Compound  Space group  System  Functional  Remark  Result
LaBiAl2O6  I-42m  -  LDA  doubtful: it includes the strain energy of another functional's geometry  E_f -2.95 eV/atom
In₅AlP₆ (indium aluminum phosphide)  P4̄m2, No. 115  -  WC  -  reciprocal of the direction-averaged inverse hole effective mass 0.171 m_e
GeSi₂O₆  C2, No. 5  -  PBE  -  average volume per atom 13.7 Å³/atom
ScSbO₄  Cmmm, No. 65  sheared by +5.4% between the [001] and [010] axes  PBE  doubtful: the differences between the cells may be largely numerical noise or rounding  reciprocal of the direction-averaged inverse hole effective mass 1.742 m_e
CoPtPdMn  Pmmm  -0.8% uniaxial strain along [010]  PBE  -  mean density of states in a window of roughly ±0.4 eV centred on EF 1.032 states/eV per atom; highest spin magnetic moment among all atomic sites 3.535 Bohr magnetons; E(ε) − E(0) 0.384 meV/atom; stress along the uniaxial loading direction (positive for tension) -1.130 GPa
NbHf₃O₈ (niobium hafnium oxide)  P2/m, No. 10  -  PBE  -  density ρ 8.338 g/cm³; nearest-neighbor distance averaged over all atoms 2.074 Å; length of lattice vector a 4.874 Å; cell parameter along the b axis 3.179 Å; length of lattice vector c 9.721 Å; angle between the a and c axes of the conventional cell 90.46 degrees
cubic perovskite CaTiO₃  -  -  r²SCAN  without LO-TO splitting  highest-frequency Γ mode without LO–TO splitting 600 cm-1
Ga₅N₂As₃  C2, No. 5  -  r²SCAN  -  average volume per atom 17.5 Å³/atom
BiSbSeTe2  -  sheet  rSCAN  doubtful  EA 4.26 eV
Pb2BiTaO6  Pmm2  -  r2SCAN+rVV10  -  electron band mass 0.54 m_e
Zr₅Al₂C₃ (zirconium aluminum carbide)  R3̄m, No. 166  (112̄0) biaxial strain, ε = +0.8%  PBEsol  -  theoretical energy band gap 0.00 eV
PtVSi  P63/mmc  -  CHGNet 0.3.0 (machine-learned potential)  -  average volume per atom 14.0 Å³/atom